When AuBe5-type LuCu5 (r2SCAN structure) is calculated with HSE06 + Boltzmann transport with a constant relaxation time (remark: the same calculation in r2SCAN missed its lab check on Hall coefficients for a constant mean free path), the ordinary weak-field Hall coefficient at 295 K (negative if electron-like) is 1.92 ×10⁻¹⁰ m³/C.
When Y5Ir2 [C2/c, monoclinic] (r2SCAN structure, axes b < c < a) is calculated with r2SCAN + SOC + Boltzmann transport with a constant mean free path (remark: the same calculation in r2SCAN missed its lab check; a component's sign depends on the scattering that is assumed), the ordinary weak-field Hall coefficient at 295 K (negative if electron-like) (averaged over directions) is -1.27 ×10⁻¹⁰ m³/C.
When LiPtGa2 [Fm-3m, cubic] (r2SCAN structure) is calculated with r2SCAN + Boltzmann transport with a constant mean free path (remark: this method missed its lab check), the ordinary weak-field Hall coefficient at 295 K (negative if electron-like) is 2.22 ×10⁻¹⁰ m³/C.
When LuCuSn [P63mc] (r2SCAN structure) is calculated with HSE06 + Boltzmann transport with a constant relaxation time (remark: the same calculation in r2SCAN missed its lab check on Hall coefficients for a constant mean free path; the mean Hall coefficient's sign depends on the scattering that is assumed; so anisotropic that a polycrystal's value can lie far from the mean), the ordinary weak-field Hall coefficient at 295 K (negative if electron-like) (field along a) is 15.4 ×10⁻¹⁰ m³/C, the ordinary weak-field Hall coefficient at 295 K (negative if electron-like) (field along c) is 24.3 ×10⁻¹⁰ m³/C and the ordinary weak-field Hall coefficient at 295 K (negative if electron-like) (averaged over directions) is 18.4 ×10⁻¹⁰ m³/C.
We ran LAK + Boltzmann transport with a constant mean free path on Sc2RuIn [P4/mmm, tetragonal] (r2SCAN structure) (remark: the same calculation in r2SCAN missed its lab check) and found that its ordinary weak-field Hall coefficient at 295 K (negative if electron-like) (field along a) is 2.70 ×10⁻¹⁰ m³/C, its ordinary weak-field Hall coefficient at 295 K (negative if electron-like) (field along c) is 9.55 ×10⁻¹⁰ m³/C and its ordinary weak-field Hall coefficient at 295 K (negative if electron-like) (averaged over directions) is 4.99 ×10⁻¹⁰ m³/C.
We ran PBEsol + Boltzmann transport with a constant mean free path on Nb4AlC3 MAX phase (r2SCAN structure) (remark: the same calculation in r2SCAN missed its lab check; so anisotropic that a polycrystal's value can lie far from the mean) and found that its ordinary weak-field Hall coefficient at 295 K (negative if electron-like) (field along a) is -12.9 ×10⁻¹⁰ m³/C, its ordinary weak-field Hall coefficient at 295 K (negative if electron-like) (field along c) is -4.26 ×10⁻¹⁰ m³/C and its ordinary weak-field Hall coefficient at 295 K (negative if electron-like) (averaged over directions) is -10.0 ×10⁻¹⁰ m³/C.
We ran LAK + Boltzmann transport with a constant mean free path on dinickel silicide [Pnma, orthorhombic] (r2SCAN structure, axes b < a < c) (remark: the same calculation in r2SCAN missed its lab check; the mean Hall coefficient's sign depends on the scattering that is assumed) and found that its ordinary weak-field Hall coefficient at 295 K (negative if electron-like) (field along a) is -0.252 ×10⁻¹⁰ m³/C, its ordinary weak-field Hall coefficient at 295 K (negative if electron-like) (field along b) is -2.01 ×10⁻¹⁰ m³/C, its ordinary weak-field Hall coefficient at 295 K (negative if electron-like) (field along c) is 0.190 ×10⁻¹⁰ m³/C and its ordinary weak-field Hall coefficient at 295 K (negative if electron-like) (averaged over directions) is -0.691 ×10⁻¹⁰ m³/C.
When CsCl-type TiBe is calculated with r2SCAN + Boltzmann transport with electron-phonon scattering (remark: this method missed its lab check on Hall coefficients for a constant mean free path), the ordinary weak-field Hall coefficient at 295 K (negative if electron-like) is 12.8 ×10⁻¹⁰ m³/C and the phonon-limited Hall mobility at 295 K is 58 cm²/(V s).
We ran LAK + Boltzmann transport with a constant relaxation time on LaAuIn [P-62m] (r2SCAN structure) (remark: the same calculation in r2SCAN missed its lab check on Hall coefficients for a constant mean free path; so anisotropic that a polycrystal's value can lie far from the mean) and found that its ordinary weak-field Hall coefficient at 295 K (negative if electron-like) (field along a) is 5.81 ×10⁻¹⁰ m³/C, its ordinary weak-field Hall coefficient at 295 K (negative if electron-like) (field along c) is 27.5 ×10⁻¹⁰ m³/C and its ordinary weak-field Hall coefficient at 295 K (negative if electron-like) (averaged over directions) is 13.0 ×10⁻¹⁰ m³/C.
When ScRe2 [P6_3/mmc, hexagonal] (r2SCAN structure) is calculated with LAK + Boltzmann transport with a constant mean free path (remark: the same calculation in r2SCAN missed its lab check; the mean Hall coefficient's sign depends on the scattering that is assumed), the ordinary weak-field Hall coefficient at 295 K (negative if electron-like) (field along a) is -1.91 ×10⁻¹⁰ m³/C, the ordinary weak-field Hall coefficient at 295 K (negative if electron-like) (field along c) is 1.14 ×10⁻¹⁰ m³/C and the ordinary weak-field Hall coefficient at 295 K (negative if electron-like) (averaged over directions) is -0.889 ×10⁻¹⁰ m³/C.
We ran r2SCAN + Boltzmann transport with a constant relaxation time on Pd2Tl [Pnma, orthorhombic] (r2SCAN structure, axes b < a < c) (remark: this method missed its lab check on Hall coefficients for a constant mean free path; so anisotropic that a polycrystal's value can lie far from the mean) and found that its ordinary weak-field Hall coefficient at 295 K (negative if electron-like) (field along a) is 0.023 ×10⁻¹⁰ m³/C, its ordinary weak-field Hall coefficient at 295 K (negative if electron-like) (field along b) is -1.96 ×10⁻¹⁰ m³/C, its ordinary weak-field Hall coefficient at 295 K (negative if electron-like) (field along c) is 3.06 ×10⁻¹⁰ m³/C and its ordinary weak-field Hall coefficient at 295 K (negative if electron-like) (averaged over directions) is 0.376 ×10⁻¹⁰ m³/C.
We ran r2SCAN + Boltzmann transport with a constant relaxation time on Ni6Si2B [P-62m] (r2SCAN structure) (remark: this method missed its lab check on Hall coefficients for a constant mean free path; so anisotropic that a polycrystal's value can lie far from the mean) and found that its ordinary weak-field Hall coefficient at 295 K (negative if electron-like) (field along a) is 1.55 ×10⁻¹⁰ m³/C, its ordinary weak-field Hall coefficient at 295 K (negative if electron-like) (field along c) is -1.79 ×10⁻¹⁰ m³/C and its ordinary weak-field Hall coefficient at 295 K (negative if electron-like) (averaged over directions) is 0.441 ×10⁻¹⁰ m³/C.